Computed values

When one impact of a neutral 35 eV Ar atom on amorphous Al2O3 (bare surface) (incident along the normal, aimed at a point 0.1 Å from the highest Al atom, on a line that passes 0.10 Å from Al 0.5 Å below the top and 1.69 Å from O at the top, slab at 0 K, depths below the host's highest atom, negative above it) is calculated with r2SCAN molecular dynamics (remark: one trajectory, not a mean; a learned potential made the glass), the depth of the projectile (at 1 fs) is -3.37 Å, the depth of the projectile (at 6 fs) is -2.72 Å, the depth of the projectile (at 11 fs) is -2.07 Å, the depth of the projectile (at 16 fs) is -1.43 Å, the depth of the projectile (at 22.3 fs) is -0.76 Å and the depth of the projectile (at 46.6 fs) is -0.62 Å.
We ran PBEsol ΔSCF on r2SCAN geometries on Sr on Hf's site next to interstitial Cu in monoclinic HfO2 (space group P21/c) (charge +1, atom: Sr with 7 O at 2.27 to 2.49 Å, part of the defect) (remark: such values missed their lab check, which had only other elements) and found that its core-level Sr 3d binding-energy shift (relative to Sr on Hf's site at charge -2) is 0.73 eV.
We ran r2SCAN+rVV10 on a shorted MIM capacitor with a wurtzite Al0.67Sc0.33N(0001) dielectric and Pt(111) electrodes (8 cation planes thick, ordered alloy with zigzag chains of the rarer cation, fcc Pt strained to fit the film, abrupt single-domain model, with Nb in place of the metal of the electrode's first plane at its top interface, polarized toward the top interface, at the interface that the polarization points toward) (remark: not checked against measurements; an electrode reconstructed) and found that its distance from the film's outermost cations to the electrode's first plane is 2.71 Å, its buckling of the electrode's first plane is 0.29 Å, its Bader charge of the nearer half of the electrode is -1.76 e/nm², its mean Bader charge of the film's outermost N is -2.23 e and its greatest height of the film's N beyond its outermost cations is -0.49 Å.
When an O atom (bonded to 3 In; 3.98 Å from the defect) at interstitial H (charge +1; as a hydroxyl; nearest metals Zn at 2.4 Å, Zn at 2.5 Å, Zn at 2.5 Å, Zn at 2.7 Å and In at 3.2 Å) in amorphous In-Ga-Zn oxide (In:Ga:Zn = 1:1:4) is calculated with r2SCAN (remark: such values missed their lab check; a learned potential made the glass), the quadrupole coupling C_Q of ¹⁷O is 3.90 MHz and the field-gradient asymmetry η is 0.43.